Computed values

HSE06 run on intermetallic MgMnCoPt in P-42m, tetragonal, (100) in-plane biaxial strain of -1% (remark: doubtful: the cells may be in different spin or electronic states, so their differences needn't come from the stated change) finished: magnetic moment per atom = 1.5 Bohr magnetons per atom